Simulation summary

compound & case & method & remark & harmonic wavenumber [cm-1] \\
\hline
α-cristobalite SiO2(101) with 4.9 single silanols per nm² & band of the rock of CH3 bonded to N (mixed with the antisymmetric deformation of CH3 bonded to N; Si-N stretch of N bonded to two C and Si; the highest in wavenumber of 4 such; one mode per cell) at the reacting site after the step Hf-O-H* + SiH(NMe2)3 → Hf-O-SiH(NMe2)2* + HNMe2 (earlier: HfCl4 binds at O-H and loses Cl as HCl, then H2O replaces the grafted group's Cl with OH, releasing HCl (three times)), 1.6 nm² cell & PBEsol & such values missed their lab check in r2SCAN+rVV10; the product may have lower forms & 1287 \\